Calculated properties

Q: What does DFT-r2SCAN give for N on O's site in amorphous InGaZnO4 (cooled at 270 K/ps) (at an O site originally bonded to Ga at 1.90 Å, Ga at 2.04 Å, In at 2.12 Å, In at 2.30 Å, Fermi level at the conduction band minimum, against ½N2 and ½O2) (remark: a learned potential made the glass; not checked against measurements, and a related check on crystals missed; a single hole may be bound too weakly; one site in one model)?
A: The formation energy in charge state 0 is 4.91 eV.

Task: estimate the ωB97X-D3(BJ) result for an intermediate in the gas-phase oxidative addition of SiH2Cl2 to Ni(CO)3 to give Ni(SiH2Cl)Cl(CO)3 (on the singlet surface but off the reaction path, with the old bonds as well as the new).
Answer: entropy relative to the separated reactants at 298 K and 1 bar -165.1 J/(mol K) and Σq_Hirshfeld (atoms of reactant 1) 0.22 e